First-principles data

Within r²SCAN, the rhombohedral Ca3SiO5(10-14) surface (R3m) is found to have a surface energy of 1.16 J/m².